DFT results

rhombohedral Ni2Co3 in R-3m, no. 166, (10-11) surface plane, 8.5 Å thick film
functional: N12
total magnetic moment per atom: 1.2 μB/atom